DFT results

According to r²SCAN+rVV10, a monoclinic Ni3Sn4(001)/cubic SiC2N4(110) junction has a minimum atom–atom distance between film and substrate of 2.00 Å and an interface dipole barrier of -1.10 eV.